Calculated properties

| Crystal | Symmetry | System | Functional | Result |
|---|---|---|---|---|
| NbSnS₂Se₂ | No. 187 | at 6 GPa | r2SCAN+rVV10 | total density of states (TDOS) at EF 0.421 states/eV per atom |
| Cs₂WI₆ | No. 225 | - | MACE-MPA-0 (machine-learned potential) | incompressibility 6 GPa |